Calculated properties

Within PBEsol on HSE06 geometries, copper substituting for gallium in beta-gallium oxide (charge 0, spin 1, on the Ga site with 6 O at a mean 2.00 Å, about Cs symmetry, nucleus: Ga with 6 O at 1.94 to 2.08 Å, 3.04 Å from the atom with the most spin, mean of 2 alike) (remark: the isotropic part lacks core polarization) is found to have an isotropic hyperfine parameter a(⁶⁹Ga) of -15.0 MHz and a Ga-69 dipolar hyperfine constant A$_{dip}$ (A∥ = A$_{iso}$ + 2A_dip) of 0.58 MHz.
Within HSE06, cobalt substituting for gallium in wurtzite gallium nitride (charge 0, spin 2, about Cs symmetry, nucleus: Ga with 4 N at 1.94 to 1.95 Å, 3.18 Å from the atom with the most spin, mean of 2 alike, the higher in isotropic coupling's size of 2 such) (remark: the isotropic part lacks core polarization) is found to have an isotropic hyperfine parameter a(⁶⁹Ga) of 6.04 MHz and a Ga-69 dipolar hyperfine constant A$_{dip}$ (A∥ = A$_{iso}$ + 2A_dip) of 1.36 MHz.
Within PBEsol on HSE06 geometries, nitrogen substituting for oxygen complexed with lithium substituting for zinc in IGZO (#10) (Ga and Zn ordered in rows, charge +3, spin 1/2, on the O site with 2 Ga and 2 Zn at a mean 1.99 Å, about C1 symmetry, nucleus: Ga with 5 O at 1.84 to 2.11 Å, 2.67 Å from the atom with the most spin) (remark: the isotropic part lacks core polarization) is found to have an isotropic hyperfine parameter a(⁶⁹Ga) of 69.4 MHz and a Ga-69 dipolar hyperfine constant A$_{dip}$ (A∥ = A$_{iso}$ + 2A_dip) of 4.34 MHz.
Within r2SCAN on HSE06 geometries, gallium substituting for titanium in rutile titanium dioxide (#136) (charge +1, spin 1, about Cs symmetry, nucleus: Ga with 6 O at 1.93 to 2.02 Å, part of the defect, 2.02 Å from the atom with the most spin) (remark: the isotropic part lacks core polarization; in a test radical the isotropic part was over 25% off the all-electron value) is found to have an isotropic hyperfine parameter a(⁶⁹Ga) of -59.8 MHz and a Ga-69 dipolar hyperfine constant A$_{dip}$ (A∥ = A$_{iso}$ + 2A_dip) of -0.34 MHz.